First-principles data

BaRh2S6 in P-31m was studied in GGA-PBEsol, where its lowest zone-centre optic mode frequency (negative when imaginary) equals -79.94 1/cm.